Simulation summary

C segregated to the coincidence interface between Ru(0001) and N-terminated wurtzite AlN(000-1), interfacial solute density of one atom per 0.76 nm², 4:3 surface cells in coincidence at 30°, AlN side strained by 0.5% and 0.5% / RPBE (remark: not checked against measurements; an idealized interface, with no sites tried inside the AlN) / segregation energy at the most stable site, relative to an interstitial site in bulk Ru (negative = favorable segregation) -0.58 eV
amorphous SiO2 with 4.1 OH/nm², acetylacetone (enol) adsorbed, A = 1.45 nm² per cell / optB88-vdW//r²SCAN+rVV10 (remark: not checked against measurements; one patch of a glass that a learned potential made; the slab has a lower form) / non-dissociative adsorption energy (negative if bound) -1.32 eV
amorphous InGaZnO4 cooled from the melt at 3 K/ps, Zn atom (bonded to 4 O; 2.81 Å from the defect) at interstitial H (charge -1; as a hydroxyl; nearest metals Ga at 2.4 Å, Zn at 2.5 Å, Ga at 2.5 Å, Zn at 2.7 Å and Zn at 2.8 Å) / DFT (r2SCAN) (remark: such values missed their lab check; a learned potential made the glass; it may ionize in a larger cell; metals trap two of the electrons, and in HSE06 such forms are almost never as stable as charge +1; includes a lasting rearrangement of the glass) / nuclear quadrupole coupling constant C_Q of ⁶⁷Zn -20.3 MHz / asymmetry ηQ of the quadrupole coupling tensor 0.62
LuIrGe [Pnma], r2SCAN structure, axes b < a < c / HSE06 + Boltzmann transport with a constant mean free path (remark: not checked against measurements) / three-axis average of the transverse orbital MR at a field-mean free path product of 100 T nm 1.3 % / three-axis average of the transverse orbital MR at a field-mean free path product of 1000 T nm 54 % / longitudinal Lorentz-force magnetoresistance Δρ/ρ0 (three-axis mean, B × mean free path = 100 T nm) 0.40 % / longitudinal Lorentz-force magnetoresistance Δρ/ρ0 (three-axis mean, B × mean free path = 1000 T nm) 9.8 %
gaseous Ti(NH2)2(NMe2)2, name: diamidobis(dimethylamido)titanium / binary-encounter-Bethe (BEB) theory on Hartree-Fock orbitals with an ωB97M-V threshold (remark: not checked against measurements; Hartree-Fock's electronic state may differ from DFT's) / maximum total electron-impact ionization cross section 24.3 Å² / electron energy at the peak of the ionisation cross section 77 eV
WOBr* dissociation to WBr* + O* at the (110) surface of tungsten / harmonic transition-state theory on r²SCAN+rVV10//rev-vdW-DF2 (remark: the same calculation in rev-vdW-DF2 missed its lab check on barriers; further bonds break past the saddle) / log10 of the forward rate constant in s⁻¹ at 200 °C 2.0 / log10 of the forward rate constant in s⁻¹ at 300 °C 3.9 / log10 of the forward rate constant in s⁻¹ at 400 °C 5.1 / log10 kb (s⁻¹ per site, unit coverages) at 300 °C 3.5
rutile-type TiO2–GeO2 superlattice with (100) interfaces, 3/1 cation-layer stacking, stress-free / DFT (LDA) (remark: not checked against measurements) / E_form from 0.75 rutile-type TiO2 + 0.25 rutile-type GeO2 4.1 meV per formula unit
[CeF5(OH)]³⁻ trianion in the aqueous phase, geometry: octahedral, multiplicity: 2 / ωB97M-V/SMD//B3LYP-D4 with 12 explicit outer waters / net intrinsic atomic orbital charge of the outer-sphere water molecules -0.90 e
gaseous Ta(SH)5, name: pentakis(sulfanyl)tantalum / ωB97M-V//ωB97X-D3(BJ) / tantalum 5d content of the orbital containing the added electron in the relaxed negative ion 80 % / hydrogen 1s content of the orbital containing the added electron in the relaxed negative ion 8 % / sulfur 3p content of the orbital containing the added electron in the relaxed negative ion 5 % / proportion of the added electron's orbital lying outside the occupied shells of the free atoms at the optimized anion geometry 4 % / root-mean-square radius of the excess electron's orbital at the optimized anion geometry 1.7 Å
atomic Cl adsorbed on clean Cu(110), 0.93/nm² coverage / vdW-DF2 (remark: the same calculation in r2SCAN+rVV10 missed its lab check) / adsorption energy, defined as E(adsorbate/surface) − E(surface) − E(free adsorbate) -3.23 eV / adsorption energy using one-half the total energy of free Cl2 as the zero -2.09 eV
gaseous GaF3(py), name: trifluoro(pyridine)gallium / r²SCAN-D4//ωB97X-D3(BJ) (remark: not checked against measurements) / VIE 10.73 eV / adiabatic IP (cation fragments into a weakly bound complex) 10.29 eV / EA_v 0.84 eV / adiabatic electron affinity (EA_a) 1.36 eV / VDE of the anion 1.66 eV
otherwise H-covered 4H-SiC(0001) with bilayer steps, reaction BH3(g) → BH2* + H* (dissociative adsorption; BH2 goes to the C atom and H to the Si atom) at an atom of a step's edge and the lower terrace's nearest (bare C and bare Si), 2.62 nm² cell / r²SCAN+rVV10 / zero-point correction to ΔE_rxn, from the separated reactants to the product 0.16 eV
NH2/NH3-terminated AlN(0001), with NH2 on 3/4 and NH3 on 1/4 of the topmost Al atoms, reaction NH2* + AcOH → OAc* + NH3 (AcOH = acetic acid), 1.00 nm² slab cell, gas phase at 10 Pa / transition-state theory on HSE06-D3(BJ)//r²SCAN+rVV10 (remark: r2SCAN+rVV10 missed its lab check on sticking probabilities; a lower path may exist; the polar slab has an unscreened field; with estimated vibrations) / log10 of the net turnover frequency in s⁻¹ at 150 °C, neglecting competing reactions -27.9 / log10 of the net turnover frequency in s⁻¹ at 250 °C, neglecting competing reactions -22.6 / log10 of the net turnover frequency in s⁻¹ at 350 °C, neglecting competing reactions -19.0 / log10 of the net turnover frequency in s⁻¹ at 450 °C, neglecting competing reactions -16.4
Cl_O in amorphous In-Ga-Zn-O (In:Ga:Zn = 1:3:2), at the oxygen site bound to gallium at 1.84 and 1.85 Å and to zinc at 1.99 Å before defect formation / hybrid DFT (HSE06) (remark: a learned potential made the glass; not checked against measurements; one site in one model) / ΔE for filling V_O with ½Cl2 (q = 0 → +1, EF = E_CBM, negative if favorable) -1.21 eV / ΔE for filling V_O with ½Cl2 (q = +2 → +1, EF = E_CBM, negative if favorable) -2.18 eV
H interstitial near the interfaces of Hf0.5Zr0.5O2 on SiO2 on Si(001), 2.8 Å into the amorphous SiO2 from interface 3, the second interface of SiO2 with Hf0.5Zr0.5O2, bonded to 1 O at charge +1, bonded to 1 Hf at charge -1 / DFT (r2SCAN) (remark: one site in one model; the same calculation in HSE06 missed its lab check) / thermodynamic transition level ε(+1/-1) relative to the Si valence band maximum 0.38 eV
gaseous HfOF2, name: difluorooxohafnium / binary-encounter-Bethe (BEB) theory on Hartree-Fock orbitals with an ωB97M-V threshold (remark: not checked against measurements; Hartree-Fock's electronic state may differ from DFT's) / electron-impact ionization rate constant (Maxwellian EEDF, Te = 2 eV) 1e-16 m³/s / electron-impact ionization rate constant (Maxwellian EEDF, Te = 3 eV) 9.6e-16 m³/s / electron-impact ionization rate constant (Maxwellian EEDF, Te = 5 eV) 7e-15 m³/s / electron-impact ionization rate constant (Maxwellian EEDF, Te = 10 eV) 4e-14 m³/s